Calculated properties

HfN (space group No. 225), Os in solid solution, chemical-potential range limited by precipitation of the pure elements or by vacancies forming spontaneously, without other compounds as competing phases
functional: DFT (r2SCAN)
remark: this method missed its lab check
equilibrium activation energy Q for diffusion via Hf vacancies in the Hf-rich limit, measured from its lowest-energy site: 3.49 eV
Q (V_N mechanism, equilibrium, Hf-rich, from the most stable site): 3.17 eV
Q (V_Hf mechanism, equilibrium, N-rich, from the most stable site): 2.60 eV
equilibrium activation energy Q for diffusion via N vacancies in the N-rich limit, measured from its lowest-energy site: 5.82 eV

HfB2 (space group No. 191), Sn in solid solution, chemical-potential range limited by precipitation of the pure elements or by vacancies forming spontaneously, without other compounds as competing phases
functional: RPBE on r²SCAN geometries
remark: the same calculation in r2SCAN missed its lab check; may not be converged with the cell's size; this route is in doubt
equilibrium activation energy Q for diffusion via Hf vacancies in the Hf-rich limit, measured from its lowest-energy site: 9.56 eV
Q (V_Hf mechanism, equilibrium, B-rich, from the most stable site): 6.24 eV

HfC (space group Fm-3m), dissolved Os, rich limits set by the pure elements or spontaneous vacancies, ignoring other compounds
functional: DFT (r2SCAN)
remark: this method missed its lab check; this route is in doubt
equilibrium activation energy Q for diffusion via Hf vacancies in the Hf-rich limit, measured from its lowest-energy site: 12.24 eV
Q (V_Hf mechanism, equilibrium, C-rich, from the most stable site): 10.79 eV